We ran vdW-DF2 on the (100) surface of Co4Ni3 in Immm (4.9 Å film) and found that its WF is 4.89 eV.